DFT results

r²SCAN predicts that monoclinic Al3 Dy2 Si2 (C2/m) has an ωp of 4.30 eV, a vF,rms of 7.08 ×10⁵ m/s, a λ × ρ0 of 19.9 ×10⁻¹⁶ Ω m², a minimum plasma frequency of 3.87 eV, an ωp,max of 4.60 eV and a ρλ along the most favorable axis of 18.0 ×10⁻¹⁶ Ω m². r²SCAN predicts that monoclinic Gd1 O6 Ru1 Sr2 (C2/m) has a max. atomic-sphere spin moment ms of 6.81 μB. r²SCAN predicts that tetragonal Cr1 Ga2 Ir4 Sc1 (P4/mmm) has a Cr spin moment magnitude (with SOC) of 2.45 μB. r²SCAN gives monoclinic Ca2 F8 Si1 (C2/m) a bulk-to-shear modulus ratio of 3.21, a speed of longitudinal sound waves of 5.86 km s⁻¹, a shear wave velocity of 2.75 km s⁻¹, a Debye-averaged speed of sound of 3.09 km s⁻¹, a Debye temperature of 400 K and a minimum lattice contribution to the thermal conductivity of 1.2 W m⁻¹ K⁻¹. r²SCAN gives CoGe (C2/m) a PDOS(EF) of cobalt 3d orbitals per eV per atom of Co of 0.96, a PDOS(EF) of germanium 4s orbitals per eV per atom of Ge of 0.080 and a PDOS(EF) of germanium 4p orbitals per eV per atom of Ge of 0.13. r²SCAN predicts that orthorhombic Al2 Ni1 Pt2 Zn1 Zr3 (Amm2) has a PDOS(EF) of zirconium 4d orbitals per eV per atom of Zr of 0.80, a PDOS(EF) of nickel 3d orbitals per eV per atom of Ni of 0.38, a PDOS(EF) of platinum 5d orbitals per eV per atom of Pt of 0.21, a PDOS(EF) of zinc 3d orbitals per eV per atom of Zn of 0.011 and a PDOS(EF) of aluminum 3p orbitals per eV per atom of Al of 0.42. r²SCAN gives orthorhombic La2 Mg4 Ni1 Ru1 (Amm2) a rigidity modulus of 18.2 GPa, a Young's modulus of 49.0 GPa, a Poisson's coefficient ν of 0.34, a density ρ of 4.89 g/cm3, a bulk modulus (K) of 50.3 GPa and a Ranganathan–Ostoja-Starzewski anisotropy index of 4.3. r2SCAN+rVV10 predicts that triclinic C8H8Cl3N3O4S2 (P-1) has a Bader partial charge averaged over C sites of 0.17 e, a Bader partial charge averaged over H sites of 0.30 e, a Bader partial charge averaged over O sites of -1.39 e, a Bader partial charge averaged over N sites of -1.36 e, a Bader partial charge averaged over S sites of 3.23 e and a Bader partial charge averaged over Cl sites of -0.20 e.